Computed values

Experimentally, HfN (Fm-3m) has a = 4.52 Å (fcc) and a density of 13.8 g/cm³ (cubic, 298 K). Within r2SCAN meta-GGA, δ-hafnium mononitride is found to have a unit cell dimension a of 4.526 angstrom, a theoretical density of 13.79 g cm⁻³, a ⟨dNN⟩ of 2.263 angstrom and a mean bond length at the Hf site for 6-fold coordination of 2.263 angstrom. Within r2SCAN meta-GGA, niobium on the tantalum site in tantalum vanadium carbide Ta₂V₂C₃ (space group P1̄, #2) (substitution level 1/10) is found to have a unit cell dimension a of 3.066 angstrom, a lattice constant b of 5.202 angstrom, a c of 5.380 angstrom, a ⟨dNN⟩ (dopant site, 5-fold coordination) of 2.208 angstrom and a volume change per atom of 0.105 %. Antimony on the zinc site in melilite-type distrontium zinc disilicate (substitution level 1/4) was studied in HSE06 hybrid DFT, where its unit cell dimension a equals 8.197 angstrom, its c equals 5.165 angstrom, its ⟨dNN⟩ (dopant site, 4-fold coordination) equals 2.223 angstrom and its volume change per atom equals 4.175 %. the strontium copper oxide Sr₃Cu₂O₅ (space group Immm, #71) was studied in r2SCAN meta-GGA, where its unit cell dimension a equals 3.485 angstrom, its lattice constant b equals 3.920 angstrom, its c equals 20.41 angstrom, its theoretical density equals 5.598 g cm⁻³, its ⟨dNN⟩ equals 2.130 angstrom and its minimum distance between any two atoms equals 1.945 angstrom. Within r2SCAN meta-GGA, copper on the cobalt site in cobalt distannide (space group I4/mcm, #140) (substitution level 1/8) is found to have a unit cell dimension a of 6.340 angstrom, a c of 5.459 angstrom, a ⟨dNN⟩ (dopant site, 10-fold coordination) of 2.766 angstrom and a volume change per atom of 1.508 %. When NbRh3 (Pm-3m) is measured, a = 3.865 Å (L1_2). L12 NbRh₃ was studied in r2SCAN meta-GGA, where its unit cell dimension a equals 3.869 angstrom, its theoretical density equals 11.51 g cm⁻³, its ⟨dNN⟩ equals 2.736 angstrom and its mean bond length at the Nb site for 12-fold coordination equals 2.736 angstrom. Mg₃Y₃PdAgAl (space group P6̄, #174) was studied in r2SCAN meta-GGA, where its unit cell dimension a equals 7.874 angstrom, its c equals 3.849 angstrom, its theoretical density equals 4.667 g cm⁻³, its ⟨dNN⟩ equals 2.869 angstrom and its mean bond length at the Pd site for 9-fold coordination equals 2.976 angstrom. Silicon on the aluminum site in TaW₆Al intermetallic (space group P4/mmm, #123) (substitution level 1/4) was studied in r2SCAN meta-GGA, where its unit cell dimension a equals 4.480 angstrom, its c equals 6.349 angstrom, its ⟨dNN⟩ (dopant site, 8-fold coordination) equals 2.728 angstrom and its volume change per atom equals -0.441 %. Within r2SCAN meta-GGA, the strontium bismuth oxide Sr₃BiO₆ (space group R3̄, #148) is found to have a unit cell dimension a of 6.207 angstrom and a c of 14.78 angstrom. Within r2SCAN meta-GGA, ScIrCoIn intermetallic (space group F4̄3m, #216) is found to have a unit cell dimension a of 6.312 angstrom. Ag3PSe4 (space group Pmn21) was studied in DFT (PBEsol), where its unit cell dimension a equals 7.838 angstrom, its lattice constant b equals 7.266 angstrom and its c equals 6.539 angstrom. Ta₈Co intermetallic (space group I4/mmm, #139) was studied in r2SCAN meta-GGA, where its unit cell dimension a equals 9.632 angstrom, its c equals 3.319 angstrom, its theoretical density equals 16.25 g cm⁻³, its ⟨dNN⟩ equals 2.775 angstrom and its mean bond length at the Ta site for 14-fold coordination equals 3.004 angstrom. Within r2SCAN meta-GGA, palladium on the mercury site in stannite Cu₂HgGeS₄ (substitution level 1/4) is found to have a unit cell dimension a of 5.492 angstrom, a c of 10.38 angstrom, a ⟨dNN⟩ (dopant site, 4-fold coordination) of 2.404 angstrom and a volume change per atom of -1.600 %. Tantalum on the germanium site in GeCu₂O₄ (space group Fddd, #70) (substitution level 1/4) was studied in r2SCAN meta-GGA (remark: not the ground state), where its unit cell dimension a equals 7.968 angstrom, its lattice constant b equals 7.975 angstrom, its c equals 9.824 angstrom, its ⟨dNN⟩ (dopant site, 4-fold coordination) equals 1.865 angstrom and its volume change per atom equals 3.944 %. Fe₆Co₄PtNi intermetallic (space group Amm2, #38) was studied in DFT (PBEsol), where its unit cell dimension a equals 2.690 angstrom, its lattice constant b equals 6.317 angstrom and its c equals 16.10 angstrom. Within DFT (PBEsol), nickel on the cobalt site in L12 CoPt₃ (substitution level 1/8) is found to have a unit cell dimension a of 3.829 angstrom, a ⟨dNN⟩ (dopant site, 12-fold coordination) of 2.712 angstrom and a volume change per atom of -0.114 %.